Computed values

Ni2AuSn2Sb2 [R-3m] | OFR2 (remark: doubtful: it includes the strain energy of another functional's geometry) | formation energy from the elements -0.2 eV per atom
Au$_{10}$MoRe [Imm2, No. 44] | r2SCAN | formation energy from the elements 0.3 eV per atom
Ir$_4$LaGe$_6$ [I$\bar{4}$2m, No. 121] | r²SCAN+SOC | formation energy from the elements -0.5 eV per atom
CaMnIrGe2 [I-4m2] | HSE06 (remark: doubtful) | formation energy from the elements -0.6 eV per atom
Rh$_2$RuTa [Cmcm, No. 63] | rVV10 | formation energy from the elements -0.4 eV per atom
Cu$_3$Ir [R$\bar{3}$m, No. 166] | HSE06 (remark: doubtful: it includes the strain energy of another functional's geometry) | formation energy from the elements 0.1 eV per atom
Nb8Mo [I4/mmm] | PET-MAD-S 1.6 (machine-learned potential) | formation energy from the elements 0.0 eV per atom
GaZr$_4$Si [I422, No. 97] | PBEsol | formation energy from the elements -0.7 eV per atom
SnHgTl$_2$Te$_4$ [I$\bar{4}$2m, No. 121] | r2SCAN | formation energy from the elements -0.3 eV per atom
TaSc$_8$SbS$_4$ [Amm2, No. 38] | PBEsol | formation energy from the elements -1.2 eV per atom
CuY$_2$Ca [P4/mmm, No. 123] | PBEsol | formation energy from the elements 0.0 eV per atom
Cu$_{12}$W$_2$Zn [C2/m, No. 12] | PET-OMat-S (machine-learned potential) | formation energy from the elements 0.1 eV per atom